ordered Hf0.5Zr0.5SiO4 (I-4m2), neutral vacancy on the Si sublattice (site 2 of 2), 36-atom cell
functional: LDA
total magnetic moment per cell: 4 Bohr magnetons
highest spin moment of any atom: 0.500 Bohr magnetons

CrSiTe3, neutral Si-on-Cr antisite in a sheet, 30-atom cell
functional: revPBE
remark: doubtful: the moment doesn't fit the electron count, so bands are partly filled on this k-mesh
total magnetic moment per cell: 14.38 Bohr magnetons
highest spin moment of any atom: 2.886 Bohr magnetons

tsumoite (BiTe), neutral vacancy on the Bi sublattice (site 3 of 3), 36-atom cell
functional: PBE+D3(BJ)
remark: doubtful
total magnetic moment per cell: 0.999 Bohr magnetons

Cs2PdC2 (P-3m1), Ga at the C position, 1 in 12
functional: HSE06@PBE
total magnetic moment per cell: 1 Bohr magnetons
highest spin moment of any atom: 0.218 Bohr magnetons

ZnSiO3 (Imm2), P at the O position (site 3 of 4), 1 in 30
functional: LDA
total magnetic moment per cell: 1 Bohr magnetons
highest spin moment of any atom: 0.274 Bohr magnetons

YBi2O4Cl (P4/mmm), S at the Cl position, 1 in 4
functional: GGA-PBEsol
remark: doubtful: the moment doesn't fit the electron count, so bands are partly filled on this k-mesh
total magnetic moment per cell: 0.553 Bohr magnetons
highest spin moment of any atom: 0.152 Bohr magnetons

ordered In0.5Al0.5P0.75As0.25 (R3m), neutral vacancy on the Al sublattice (next to 3 As and 1 P), 32-atom cell
functional: r²SCAN
remark: doubtful
total magnetic moment per cell: 1.064 Bohr magnetons

ordered Ge0.2Si0.8C (I-4m2), neutral C self-interstitial, 50-atom cell
functional: GGA-PBEsol
remark: doubtful: the moment doesn't fit the electron count, so bands are partly filled on this k-mesh
total magnetic moment per cell: 1.888 Bohr magnetons
highest spin moment of any atom: 0.681 Bohr magnetons